First-principles data

a mean-field microkinetic model on r²SCAN+rVV10//rev-vdW-DF2 (worse than guessing on published processes) gives IrSi thermal ALD (IrCl3 → SiHCl3 → H2 pulse sequence) on IrSi(011) (Si-terminated, b < a < c) (doses: 10 Pa for 2 s then 100 Pa for 10 s then 100 Pa for 10 s, with 5 s purges) (remark: this model missed its lab check; growth from the precursor alone may be false; some by-products' volatility is assumed; saturation is unsure, as dense layers rebuild the surface; self-limited growth, off the film's composition) a net Ir growth per cycle (200 °C) of 4.8 atoms/nm² and a net Si growth per cycle (200 °C) of 0.00 atoms/nm².